Calculated properties

a-InGaZnO (In:Ga:Zn = 10:1:1), In atom (bonded to 5 O; to 6 O without the defect; 3.04 Å from the defect) at interstitial H (charge -1; as a hydroxyl; nearest metals Ga at 2.7 Å, Zn at 2.7 Å, In at 2.8 Å, In at 3.0 Å and In at 3.2 Å) | r²SCAN (remark: such values missed their lab check, which had only other elements; a learned potential made the glass; it may ionize in a larger cell; metals trap two of the electrons, and in HSE06 such forms are almost never as stable as charge +1; includes a lasting rearrangement of the glass; the sign means little, as η is near 1) | indium-115 quadrupolar coupling C_Q 182 MHz | asymmetry parameter of the nuclear quadrupole interaction 0.99
bimolecular gas-phase exchange Hf(CH3O)4 + Zn(C2H5)2 → Hf(C2H5)(CH3O)3 + Zn(C2H5)(CH3O) | ωB97X-D3(BJ) | ΔS_r(T = 298 K, P = 1 bar) 25.7 J/(mol K) | ΣZPE(products) − ΣZPE(reactants) -1.1 kJ/mol
Co(CH2CHCH2)(CO)3* → Co(CH2CHCH)(CO)3* + H* on Co-precovered, Si-terminated CoSi2(111) (6.1 Co/nm²), cell cross-section 1.49 nm^2 | harmonic transition-state theory on r2SCAN+rVV10//rev-vdW-DF2 (remark: the same calculation in rev-vdW-DF2 missed its lab check on clean surfaces' barriers; a bond is so stretched that an adsorbate may be little more than its pieces; may include the slab's own magnetism; may be too fast, as any rise to the separated fragments isn't counted; further bonds break past the saddle) | log10 k_fwd (s⁻¹) at 200 °C -1.6 | log10 k_fwd (s⁻¹) at 300 °C 1.0 | log10 k_fwd (s⁻¹) at 400 °C 2.8
IrSi (iridium monosilicide) (Pnma), Os dissolved, Δμ_i ≤ 0 and vacancy E_f ≥ 0 as the only bounds on the rich limits, no limits from other compounds | r²SCAN (remark: this method missed its lab check; this route is in doubt) | equilibrium activation energy for diffusion by the Ir vacancy mechanism, relative to its most stable site (Ir-rich limit) 4.84 eV | equilibrium activation energy Q for diffusion via Ir vacancies in the Si-rich limit, measured from its lowest-energy site 3.38 eV
fluorine-terminated (101) surface of α-cristobalite SiO2 with 4.9 F atoms/nm², surface Si atom (bonded to F and 3 O, and to N of the adsorbate; 1.2 Å below the adsorbate-free surface's top heavy atom) beside intact adsorbed Sn(NMe2)4, adsorbate coverage of 0.61 per nm² | r2SCAN on r2SCAN+rVV10 geometries | ground-state Bader charge of Si 3.23 e | Bader charge on core-ionised Si, counting the hole's positive charge 3.37 e
wurtzite BeO (P63mc), B on Be's site next to F on O's site, charge -2, atom: B with 1 O at 1.46 Å and 4 Be at 1.90 to 2.02 Å, part of the defect | PBEsol ΔSCF on r2SCAN geometries (remark: such values missed their lab check, which had only other elements) | B 1s core-level shift with respect to B_Be in the +1 charge state -7.05 eV
monoclinic hafnium(IV) oxide (P21/c), N-Ti pair (N_i–Ti_Hf), M_tot = 0 μ_B at q = -1, M_tot = 1 μ_B at q = -2, metastable state at q = -1 | HISS (remark: one charge is never the lowest (negative U); this method missed its lab check) | (-/2-) defect level above the top of the valence band 4.22 eV | (-/2-) defect level below the bottom of the conduction band 2.35 eV
N2O* → NO* + N* on Ru(0001) with 1.3 1,5-cyclooctadiene molecules per nm² preadsorbed, 1.59 nm² cell, cod: 1,5-cyclooctadiene | rev-vdW-DF2 (remark: not checked against measurements) | reaction energy with each species adsorbed separately -2.13 eV
the reactant complex of the gas-phase oxidative addition Ir(Me-amd)(CO)2 + N2H4 → Ir(Me-amd)(NH2)2(CO)2, singlet; Me-amd: N,N'-dimethylacetamidinate | r2SCAN-D4//ωB97X-D3(BJ) (remark: not checked against measurements) | H − H(separated reactants) at 298 K -26.3 kJ/mol
bare Pd(111) surface, C atom (in C3H9Si; bonded to 3 H and Si; one of 3 alike) of reacted SiHMe3 (split into C3H9Si (on Pd) and H (on Pd)), adsorbate coverage of 0.95 per nm² | PBEsol ΔSCF on r2SCAN+rVV10 geometries (remark: not checked against measurements; other products may be lower) | core-level C 1s binding-energy shift (relative to C bonded to 3 H and Si in gaseous SiHMe3, after adding the adsorbate-free surface's work function) -1.46 eV
amorphous In-Ga-Zn oxide (In:Ga:Zn = 1:2:1), Zn atom (neighbours O at 1.92, 1.93 and 1.95 Å; H at 1.71 Å; nearest metal Ga at 3.12 Å; 1.71 Å from the defect) at an O vacancy holding one H (charge +1; as H on metal; the missing O was bonded to 2 In, 1 Ga and 1 Zn; nearest metals Zn at 2.0 Å, In at 2.2 Å, In at 2.3 Å, Ga at 2.5 Å and In at 3.3 Å) | LAK on r2SCAN geometries (remark: such values missed their lab check; a learned potential made the glass) | ⁶⁷Zn NMR quadrupolar coupling parameter C_Q 13.6 MHz | asymmetry parameter of the nuclear quadrupole interaction 0.60
diamond cubic elemental silicon, Si-Sb pair (Si_i–Sb_Si), net spin moment of 0 μB for the +1 charge state and 1 μB for the 0, metastable (not ground-state) structure at +1 and 0 | r²SCAN | generalized coordinate change ΔQ, charge states +1/0 1.19 amu^½ Å | maximum displacement of any atom between the q = +1 and q = 0 geometries 0.10 Å
B3 aluminium arsenide, vacancy-Te pair (Vac_Al–Te_As), ground-state configuration in each charge state | r²SCAN (remark: not checked against measurements) | relaxation volume (charge state -2, electron reservoir at the VBM) -1.2 Å3 | Ω_rel for q = -2 with E_F at the conduction-band minimum 5.1 Å3 | dE_f/dε_∥ ((001) biaxial strain, tension positive, charge state -2, E_F = E_VBM) 6 meV/% | dE_f/dε for uniaxial stress ∥ [110] (ε > 0 in tension, q = -2, E_F = E_VBM, min. over orientations) -4 meV/% | strain coefficient of the formation energy (tension positive) for uniaxial loading along [110] with free lateral relaxation, most positive over orientations, charge -2, Fermi level at E_V 10 meV/%
2H-aluminium nitride, Y-Ca pair (Y_Al–Ca_Al), charge +1, spin 1, about Cs symmetry, nucleus: Ca with 5 N at 2.19 to 2.69 Å, part of the defect, 2.21 Å from the atom with the most spin | DD-PBE0 on HSE06 geometries (remark: the sign means little, as η is near 1) | calcium-43 NQCC -3.95 MHz
the gas-phase dissociative ionization e⁻ + Si(nBu)F3 → SiF3⁺ + nBu + 2 e⁻ | CCSD(T)//ωB97X-D3(BJ) (remark: not checked against measurements) | thermochemical threshold at 0 K 13.32 eV
2H-molybdenum(IV) telluride, Al in an interstitial position | DD-RSH-CAM (remark: this charge state isn't settled) | shortest Al–Mo separation, defect charge 0 2.40 Å | shortest Al–Mo separation, defect charge -1 2.40 Å
a-In-Zn-O (cation ratio In:Zn = 5:1), O atom (neighbours In at 2.17 Å (which has 6 O), In at 2.19 Å (5 O), In at 2.25 Å (5 O), In at 2.41 Å (6 O); 1.79 Å from the defect) at an O vacancy (charge +2; the missing O was bonded to 4 In; nearest metals In at 2.1 Å, In at 2.2 Å, In at 2.3 Å, In at 2.3 Å and In at 3.4 Å), spectral broadening 1 eV, measured ZnO peak used as the energy calibration standard | LAK with a full core hole on r2SCAN geometries (remark: such values missed their lab check; a learned potential made the glass; includes a lasting rearrangement of the glass) | E_onset (O K-edge, σ = 0.25 Mb) 531.28 eV | intensity-weighted mean energy of the O K-edge absorption (528–548 eV) 537.65 eV | X-ray absorption peak energy E_p (O K edge, 1st of 2 peaks) 533.0 eV | O K-edge absorption peak energy (2nd of 2 peaks) 537.2 eV
β-Ga2O3 (C2/m) with Se on 4.17% of the Ga sites (1.6×10²¹ cm⁻³), periodic array of neutral dopants, site beside 4 O, at the undoped r2SCAN lattice, site symmetry m, no spin-orbit coupling | r²SCAN (remark: not checked against measurements; another form is close in energy, and other methods may prefer it) | doping-induced shift of the lowest level of the split conduction band edge (minority spin) -2.338 eV | spectral wt. (lowest CB-edge sublevel, minority spin) 15 % | doping-induced shift of the second-lowest level of the split conduction band edge (minority spin) 0.294 eV | CBM spectral weight in the second lowest of its split levels (minority spin) 79 %
reaction Ru(chd)(CO)3* → Ru(chd)(CO)2* + CO* on Al-terminated RuAl(100) precovered with 1.9 CH3CH(CH2)CH3 per nm², 1.61 nm² cell, chd: 1,3-cyclohexadiene | RPBE//rev-vdW-DF2 (remark: DFT didn't follow the whole path) | ΔE_TS relative to the clean surface (gas-phase reference for both) 0.27 eV
otherwise H-covered 4H-SiC(000-1), reaction SiF4(g) → SiF3* + F* (dissociative adsorption) at two neighbouring top atoms (bare C and bare C), periodic surface cell, 0.98 nm² | transition-state theory on r2SCAN+rVV10 (remark: this method missed its lab check on barriers; a barrierless path may exist; a lower path may exist; its electronic state is in doubt) | decadic logarithm of the rate per available site in 1/s, from the gas phase over the barrier, at 1 Torr and 1100 °C 1.6 | decadic logarithm of the rate per available site in 1/s, from the gas phase over the barrier, at 1 Torr and 1350 °C 1.9 | decadic logarithm of the rate per available site in 1/s, from the gas phase over the barrier, at 1 Torr and 1600 °C 2.1
HfZrO4 (Pc), La on Hf's site next to a vacancy of O, polar orthorhombic phase, Hf and Zr in alternate (001) planes, charge +2, spin 1/2, on the O site with 2 Hf and 1 Zr at a mean 2.11 Å, about C1 symmetry, nucleus: Zr with 7 O at 2.05 to 2.23 Å, 3.16 Å from the atom with the most spin | HSE06 (remark: the defect's images may have set the spin's place) | ⁹¹Zr quadrupole coupling constant C_Q 16.3 MHz | nuclear quadrupole coupling asymmetry η 0.63 | spin density integrated over the atom's Voronoi cell -0.006 electrons | PAW-sphere s spin population of the atom -0.001 electrons | d-projected spin magnetization within the atom's PAW sphere -0.004 electrons
zincblende indium monophosphide, S-P pair (S_P–P_In), charge +1, C3v symmetry, atom: the defect's P, with 3 P as neighbours | r²SCAN (remark: further local modes may be missing) | ω_E (stiffest axis, all other atoms clamped) 294 1/cm | single-atom vibrational frequency along the axis of intermediate stiffness with all other atoms frozen 294 1/cm | lowest vibrational wavenumber from the single-atom partial Hessian (all other atoms frozen) 262 1/cm
perovskite BaZrO3 with 1 substitutional Ba_Zr and 1 V_O in 8 formula units, lowest-energy configuration found, zero stress, space group P1, pseudocubic axes a ≤ b ≤ c, single-domain response at 0 K and constant strain | PBEsol (remark: the same calculation in r2SCAN+rVV10 missed its lab check; the cell is polar, so this may be a frozen ferroelectric's response) | lowest principal static dielectric constant 33.7 | middle eigenvalue of ε_static 43.0 | maximum principal static relative permittivity 50.2
Rh in place of one Nb atom 4.6 Å below the Nb(110) surface | rev-vdW-DF2 (remark: this method missed its lab check on pure metals) | substitution energy of Rh for Nb relative to bulk Rh and bulk Nb -1.35 eV
a-In-Ga-O (cation ratio In:Ga = 1:5), Ga atom (neighbours O at 1.86, 1.87, 1.93, 1.95 and 2.17 Å; nearest metal Ga at 2.86 Å; 4.17 Å from the defect) at an O vacancy with one H 2.1 Å away (charge 0; as H on metal; the missing O was bonded to 3 Ga; the metals nearest to the vacant site are Ga at 1.7 Å, Ga at 2.2 Å, Ga at 2.4 Å, Ga at 3.2 Å and Ga at 3.4 Å) | HSE06 on r2SCAN geometries (remark: a learned potential made the glass; this form is never the stable one in HSE06) | integrated s spin density within the atom's PAW sphere 0.002 electrons | atomic p spin population (PAW sphere) 0.001 electrons | local d spin magnetization in the PAW sphere 0.001 electrons
Ge(111) with each top-layer Ge atom bearing one H, reaction Ge-H* + ZnEt2 → Ge-ZnEt* + C2H6 (ligand exchange on a hydrogen-ended surface), periodic surface cell, 1.25 nm² | transition-state theory on r2SCAN+rVV10 (remark: not checked against measurements) | log10 of the surface reaction rate constant in s⁻¹, starting from the adsorbed state, at 300 °C 3.9 | log10 of the surface reaction rate constant in s⁻¹, starting from the adsorbed state, at 400 °C 5.2
a-Ga-Zn-O (cation ratio Ga:Zn = 1:1), O atom (bonded to 2 Ga and 1 Zn; 2.94 Å from the defect) at an O vacancy holding one H (charge -1; as H on metal; the missing O was bonded to 1 Ga and 3 Zn; nearest metals Zn at 1.7 Å, Zn at 1.9 Å, Ga at 2.2 Å, Zn at 2.6 Å and Ga at 3.2 Å) | LAK on r2SCAN geometries (remark: such values missed their lab check; a learned potential made the glass; metals trap two of the electrons) | C_Q(¹⁷O) 5.07 MHz
one additional F atom incorporated in an amorphous W64B20N16 matrix, averaged over cells, 50% occupancy of the most stable site in equilibrium with ideal F2 gas | RPBE on rescaled r2SCAN geometries (remark: not checked against measurements; a most stable site has a host atom moved to another place, and a lower one may have been missed; a site's energy may be too low, if the glass itself settled; a cell of the glass isn't fully settled; a learned potential made the glass) | log₁₀[p_gas(25 °C)/bar] -55.9 | log₁₀[p_gas(100 °C)/bar] -43.0 | log₁₀[p_gas(400 °C)/bar] -20.2
hexagonal gallium mononitride, vacancy-Sc pair (Vac_N–Sc_Ga), charge +2, spin 1/2, about Cs symmetry, nucleus: Ga with 4 N at 1.93 to 2.04 Å, 5.13 Å from the atom with the most spin | HSE06 | ⁶⁹Ga quadrupole coupling constant 24.5 MHz | nuclear quadrupole coupling asymmetry η 0.28 | spin density integrated over the atom's Voronoi cell 0.004 electrons | PAW-sphere s spin population of the atom 0.001 electrons | PAW-sphere p spin population of the atom 0.002 electrons | d-projected spin magnetization within the atom's PAW sphere 0.001 electrons
bare Pt(111) surface, C atom (in C6H5CoO; bonded to H, 2 C and Co; one of 5 alike) of the adsorbed product of the step CoCp(CO)2 → Co(C5H5)(CO)* + CO*, adsorbate coverage of 0.94 per nm² | r2SCAN ΔSCF on r2SCAN+rVV10 geometries (remark: not checked against measurements; not fully relaxed in its magnetic state; the product may have lower forms) | core-level C 1s binding-energy shift (relative to C bonded to H, 2 C and Co in gaseous CoCp(CO)2, after adding the adsorbate-free surface's work function) -1.02 eV | initial-state part of the C 1s shift (relative to C bonded to H, 2 C and Co in gaseous CoCp(CO)2, after adding the adsorbate-free surface's work function) 1.41 eV | final-state (screening) part of the C 1s shift (relative to C bonded to H, 2 C and Co in gaseous CoCp(CO)2, after adding the adsorbate-free surface's work function) -2.43 eV
Si3N4 on the polar faces of Al0.25Ga0.75N, Si atom (bonded to 3 N at 1.64 to 1.69 Å; 2.1 Å from the defect's centre; 1.8 Å into the amorphous Si3N4 from the interface at the metal face (0001) of Al0.25Ga0.75N) at an N vacancy (charge +3; 1.2 Å into the amorphous Si3N4 from the interface at the metal face (0001) of Al0.25Ga0.75N) in a stack | HSE06 ΔSCF (remark: atoms' shifts narrowly missed their lab check; one small model of the interface; the frozen core made Si's shifts 12% too large in test molecules) | Si 2p chemical shift from the average binding energy in the bulk-like region of the amorphous Si3N4 in the absence of the defect 1.51 eV
monoclinic ZrO2 (P21/c), Cl on O's site next to Ta on Zr's site, charge 0, spin 1, on the O site with 3 Zr at a mean 2.09 Å, about C1 symmetry, nucleus: Zr with 6 O at 2.03 to 2.26 Å and 1 Cl at 2.61 Å, 3.63 Å from the atom with the most spin | HSE06 (remark: hardly checked against measurements for such a metal; the isotropic part lacks core polarization) | anisotropic component (A∥ − A_iso)/2 of the ⁹¹Zr hyperfine tensor -0.48 MHz